Computed values

| Crystal | Symmetry | Case | Method | Remark | Result |
|---|---|---|---|---|---|
| amorphous ternary oxide containing gallium and zinc in a mole ratio of 1 to 5 | - | Zn atom (bonded to 4 O; 3.47 Å from the defect) at an O vacancy holding two H (charge 0; as two H on metals; the missing O was bonded to 1 Ga and 3 Zn; nearest metals Ga at 1.8 Å, Zn at 2.0 Å, Zn at 2.7 Å, Zn at 2.8 Å and Zn at 3.1 Å) | LAK on r2SCAN geometries | such values missed their lab check; a learned potential made the glass | ⁶⁷Zn quadrupole coupling constant (C_Q) 18.2 MHz |
| cubic rocksalt (B1) AlN with lithium and silicon substituting 2.08% and 4.17% of the cations, respectively | - | zero stress, one Al₄₅Si₂LiN₄₈ special quasirandom structure (SQS) | r2SCAN+rVV10 | the same calculation in HSE06 missed its lab check | computed bandgap energy (counting any defect levels) 4.8 eV |
| 4H-SiC(112̄0) slab with the remaining surface sites capped by H atoms | - | reaction SiH3CH3(g) → SiH2CH3* + H* (dissociative adsorption; SiH2CH3 goes to the C atom and H to the Si atom) at two bonded surface atoms (bare Si and bare C), 1.07 nm² supercell | HSE06-D3(BJ)//r2SCAN+rVV10 with a ωB97M-V cluster correction | not checked against measurements | pre-reaction adsorption energy (negative = energetically favorable) -0.63 eV; relative energy of the product (non-interacting reactants taken as zero) -2.93 eV |
| interstitial Cl in amorphous InGaZnO4 (cooled at 3 K/ps) | - | mean over sites, Fermi level at the conduction band minimum, against ½Cl2 | HISS | a learned potential made the glass; not checked against measurements | energy of formation for charge state -1 -1.18 eV |
| bare Si(100), with buckled dimers (p(2×2)) | - | band of the Si-N stretch of N bonded to two C, Hf and Si (one mode per cell) at the reacting site after the step HfCp(NMe2)3 → Hf(C5H5)(NMe2)2* + NMe2*, 1.2 nm² cell | r2SCAN+rVV10 | the product may have lower forms | harmonic wavenumber 561 cm^-1; harmonic wavenumber ν̃ of the deuterated analogue (D instead of H) 525 cm^-1 |
| wurtzite ZnO | P63mc | S on O's site next to a vacancy of O, charge +1, spin 1/2, about Cs symmetry, nucleus: Zn with 3 O at 1.93 to 1.94 Å, 3.07 Å from the atom with the most spin, mean of 2 alike | PBEsol on HSE06 geometries | this charge is never the stable one; the isotropic part lacks core polarization | isotropic hyperfine coupling constant of ⁶⁷Zn 72.5 MHz; ⁶⁷Zn anisotropic hyperfine constant b (A∥ = a + 2b) 5.57 MHz |
| surface reaction SiH₂I₂_ad → SiH₂I_ad + I_ad on Si-terminated MoSi₂(112) (tetragonal phase) in the presence of 14.5 coadsorbed F per nm² | - | surface cell area 1.24 nm² | RPBE//rev-vdW-DF2 | the surface itself rearranges; an adsorbed state may be short-lived; the layer has a lower arrangement that the search missed; the layer rearranges into a higher form than its reference, and a lower one may exist; may include a further rebuilding of the surface; only an estimate, as no saddle converged; the reactant is unbound in this method, so this means little | barrier height from the adsorbed reactant to the transition state 5.65 eV |
| monoclinic ZrO2 | P21/c | Sc on Zr's site next to Y on Zr's site, charge -1, spin 1/2, about C1 symmetry, nucleus: Zr with 7 O at 2.06 to 2.29 Å, 4.88 Å from the atom with the most spin | r2SCAN on HSE06 geometries | this charge is never the stable one; the isotropic part is numerically unsure by about 3 MHz; the isotropic part lacks core polarization; in a test radical the isotropic part was over 25% off the all-electron value | ⁹¹Zr isotropic hyperfine coupling constant -1.09 MHz |
| surface step CpIr(cod)* → Ir(cyclo[CCHCHCHCH])(cod)* + H* on the Ir(100) surface | - | cod: 1,5-cyclooctadiene | harmonic transition-state theory on RPBE//rev-vdW-DF2 | - | log10 k_f(200 °C) in s⁻¹ 8.9; log10 k_f(300 °C) in s⁻¹ 9.5; log10 k_f(400 °C) in s⁻¹ 9.9; log10 of the reaction probability per gas-surface collision at 300 °C -7.7 |
| Mg diffusion along the coincidence-site-lattice interface between Mo(110) and Ti-terminated TiN(111) | - | surface cell ratio 14:13, misorientation 0.8°, ε1 = 0.2% and ε2 = -2.7% in TiN | r2SCAN meta-GGA | this method missed its lab check; an idealized interface | relative stability of substitutional Mg (energy above the lowest-energy Mg state there) 0.00 eV; energy difference between the substitutional Mg–vacancy pair on Mo sites and the most stable state of Mg there 2.51 eV; ΔE_int for Mg (interstitial or interstitialcy, relative to the most stable Mg state there) 4.77 eV |
| bixbyite Y₂O₃ | - | pair made of N substituting for O and N substituting for O, minimum-energy configuration at every charge state | HSE06 hybrid DFT | depends on the cell's size; an unsure charge correction; its two charges lie on unlike sites or axes; not checked against measurements | pressure coefficient of the (+4/+3) charge transition level with respect to the valence band edge -19 meV/GPa; pressure coefficient of E_C − ε(+4/+3) 48 meV/GPa |
| α-Al₂O₃ | - | pair made of C substituting for Al and Zn substituting for Al, charge +1, spin 1/2, about C1 symmetry, nucleus: O with 2 Al at 1.83 to 1.91 Å and 1 Zn at 1.94 Å, with the most spin | PBEsol on HSE06 geometries | - | ¹⁷O A_iso -24.2 MHz; electron–nuclear dipolar coupling constant T for ¹⁷O (A∥ = A_iso + 2T) -84.2 MHz; ¹⁷O quadrupole coupling constant -8.54 MHz; spin density integrated over the atom's Voronoi cell 0.546 electrons |
| CoSi2 | Fm-3m | F migration by the interstitial mechanism, under 1 bar of F2, as if the solution stayed dilute and no compound formed | PBEsol + harmonic transition-state theory on rescaled r2SCAN geometries and vibrations | not checked against measurements; reaching this path from the most stable site may cost more; beyond the dilute limit, so only a formal value | common logarithm of the permeability coefficient in atoms per metre per second at 100 °C 6.8; common logarithm of the permeability coefficient in atoms per metre per second at 400 °C 12.1; common logarithm of the permeability coefficient in atoms per metre per second at 800 °C 14.6 |
| wurtzite AlN | P6₃mc | pair made of Sc substituting for Al and Si substituting for Al, minimum-energy configuration at every charge state | r2SCAN meta-GGA | not checked against measurements | minimum principal component of the elastic dipole tensor for q = 0 (positive = expansive) 6.2 eV; middle principal value of the elastic dipole tensor P_ij at q = 0 (positive = expands the crystal) 7.3 eV; largest eigenvalue of the defect force-dipole tensor at charge 0 (positive when the defect expands the lattice) 9.4 eV |
| wurtzite GaN | P63mc | S on N's site next to a vacancy of Ga, charge 0, spin 1, about C1 symmetry, nucleus: S with 3 Ga at 2.25 to 2.29 Å, part of the defect, 3.07 Å from the atom with the most spin | DD-PBE0 on HSE06 geometries | the isotropic part lacks core polarization | A_iso(³³S) 16.7 MHz; dipolar part T of the ³³S hyperfine tensor (A∥ = A_iso + 2T) 2.34 MHz |
| the reaction Ru(acac)3* → Ru(acac)2* + acac* on Ru(0001) precovered with 5.0 O per nm² | - | 1.59 nm² cell, acac: acetylacetonate | rev-vdW-DF2 | the barrier may be far too high, as the path may not begin at the reactant's lowest pose; DFT didn't follow the whole path | stretched Ru-O bond length in the TS geometry (bond breaking) 2.11 Å; ν‡ (magnitude of the imaginary frequency, fixed slab) 17 cm^-1; q_ads(TS), net Bader charge -0.95 e; change in forward activation energy on including zero-point energy 0.05 eV |
| amorphous SiO₂ with surface densities of 2.1 OSi(CH3)3 and 2.1 OH per nm² | - | Cl atom (bonded to Hf; Cl-Hf 2.40 Å; one of 2 alike) of intact adsorbed HfCl4, surface coverage 0.69 nm⁻² | PBEsol ΔSCF on r2SCAN+rVV10 geometries | its lab check passed, but had no case like this; one small patch, and a learned potential made the glass; the surface is metastable, as it has a lower form | Cl 2p3/2 binding energy (referenced to the vacuum level of the adsorbate-free surface, calibrated to one measured line) 203.14 eV |
| gaseous SnMe3(vinyl) | - | name: trimethyl(vinyl)tin | binary-encounter-Bethe (BEB) theory on G0W0 levels//ωB97X-D3(BJ) | not checked against measurements | total electron impact ionisation cross-section at 70 eV 19.5 Å²; total electron impact ionisation cross-section at 100 eV 18.5 Å²; total electron impact ionisation cross-section at 200 eV 14.2 Å²; total electron impact ionisation cross-section at 500 eV 8.11 Å²; total electron impact ionisation cross-section at 1000 eV 4.86 Å² |
| elementary step *SiFI → *SiI + *F on the Si/Ti-terminated (131) facet of TiSi₂ (C54 structure, a < b < c) | - | - | harmonic transition-state theory on r2SCAN+rVV10//rev-vdW-DF2 | the same calculation in rev-vdW-DF2 missed its lab check on barriers | log10 of the site-normalized backward rate constant in s⁻¹ at unit coverages, 300 °C 6.2 |
| rutile TiO2 | P42/mnm | Re on Ti's site, net spin 2 μB at charge +1 and 3 μB at charge 0, in a metastable form at charge +1 | HISS | depends on the cell's size; such values missed their lab check | vertical optical emission energy, conduction band to defect, charge +1 before capture 0.52 eV; vertical photoionisation energy for electron release from charge state 0 2.45 eV |
| clean Rh(111) | - | ordered monolayer of the phosphonic acid C11H23O3P (R-PO(OH)2 → RPO3H* + ½ H2, R = undec-10-enyl), 4.02 molecules/nm², 1 per cell | optB88-vdW on rev-vdW-DF2 geometries | not checked against measurements | energy change per molecule on reaction of the gas with the uncoated surface (negative if energy is released) -2.79 eV |
| clean β-Ga₂O₃ (010) surface | - | ordered monolayer of the sulfonic acid C6H6O3S (R-SO3H → RSO3* + H*, R = phenyl, H* on a surface anion), 1.46 molecules/nm², 1 per cell | rev-vdW-DF2 | this kind of calculation missed its lab check; such changes were mostly too negative | work function shift ΔΦ on coating (vacuum-level step, excluding band bending) -0.75 eV |
| a single O adatom on W(211) | - | - | RPBE | not checked against measurements | energy of adsorption from the free atom (negative for stable adsorption) -7.195 eV |
| hexagonal La₂O₃ | - | pair made of Ge substituting for La and an O vacancy, charge 0, spin 1/2, on the O site with 4 La at a mean 2.39 Å, about Cs symmetry, nucleus: La with 7 O at 2.40 to 2.74 Å, 5.59 Å from the atom with the most spin | HSE06 hybrid DFT | this charge is never the stable one | spin density integrated over the atom's Voronoi cell 0.002 electrons; d-projected spin magnetization within the atom's PAW sphere 0.001 electrons |
| gaseous MoCl2(NCMe)2 | - | name: bis(acetonitrile)dichloromolybdenum | PBE0-D3(BJ)//ωB97X-D3(BJ) | not checked against measurements | VDE of the anion after isomerisation 3.03 eV |
| amorphous Ga-Zn oxide (Ga:Zn = 1:2) | - | O atom (bonded to 1 Ga and 2 Zn; 3.43 Å from the defect) at interstitial H (charge -1; as a hydroxyl; nearest metals Ga at 2.4 Å, Zn at 2.4 Å, Zn at 2.5 Å, Zn at 2.6 Å and Zn at 2.7 Å) | HSE06 on r2SCAN geometries | such values missed their lab check; a learned potential made the glass; metals trap two of the electrons, and in HSE06 such forms are almost never as stable as charge +1; the sign means little, as η is near 1 | C_Q(¹⁷O) -4.68 MHz |
| the gas-phase insertion NiCl2 + SiCl2 → Ni(SiCl3)Cl | - | - | ωB97X-D3(BJ) | an atom bridges the metal and another atom in the product | ΔS_r(T = 298 K, P = 1 bar) -166.2 J/(mol K); zero-point energy difference (products minus reactants) 7.2 kJ/mol |
| polar orthorhombic (Pca21) HfO2 with Mg on 6.25% of the cation sites and compensating vacancies on 3.12% of the O sites | - | (001) film at -2% biaxial strain, one quasi-random Hf30Mg2O62 cell, uniform polarization reversal through the tetragonal structure | DFT-LDA | the same calculation in r2SCAN+rVV10 missed its lab check; the tetragonal structure is distorted; real films switch at far lower fields | intrinsic coercive field for forward switching, from the steepest slope of the energy path 13.6 MV/cm; ideal coercive field from the steepest point of the switching energy profile, backward 11.5 MV/cm |
| Co(CH₂CHCH₂)(CO)₃* → Co(CH₂CHCH₂)(CO)₂* + CO* over CoSi(100) terminated by Co and Si, CH₂CHCH₂ precoverage 2.6 nm⁻² | - | surface cell area 1.56 nm² | harmonic transition-state theory on r2SCAN+rVV10//rev-vdW-DF2 | the same calculation in rev-vdW-DF2 missed its lab check on clean surfaces' barriers; the barrier may be too high, as the path starts above the reactants' lowest state; the slab's lower magnetic state isn't used; may be too fast, as any rise to the separated fragments isn't counted | log10 k_f(200 °C) in s⁻¹ 2.8; log10 k_f(300 °C) in s⁻¹ 4.7; log10 k_f(400 °C) in s⁻¹ 6.1 |
| initially bare rutile GeO2(110), after adsorbing 5.6 HCl per nm² | - | removal of one surface atom as GeCl4(g), 1.07 nm² cell | r2SCAN+rVV10 | not checked against measurements; an upper bound; sensitive to the slab's thickness | minimum removal energy over the sites sampled, any ligands coming from the surface 2.42 eV |
| orthorhombic Pt1 Si1 | Pnma | substrate-free layer, 1.45 nm thick, parallel to the (010) plane, number of atomic layers: 8, T: 300 K, transport axis: [001] | r2SCAN meta-GGA | not checked against measurements | Sharvin conductance per unit width 6.27 G₀/nm; G_ballistic/A 0.336 ×10¹⁵ S/m²; area-normalized ballistic conductance relative to bulk 0.860; σ/σ_bulk (same constant τ) 0.480 |
| a-InGaZnO (In:Ga:Zn = 1:3:6) | - | In atom (bonded to 5 O and 1 H; to 6 O without the defect; 2.09 Å from the defect) at an O vacancy holding two H (charge +2; as one H on metal and a hydroxyl; the missing O was bonded to 3 In and 1 Zn; nearest metals In at 2.2 Å, In at 2.4 Å, Zn at 2.5 Å, In at 3.1 Å and In at 3.2 Å) | HSE06 on r2SCAN geometries | such values missed their lab check, which had only other elements; a learned potential made the glass | indium-115 quadrupolar coupling C_Q 222 MHz |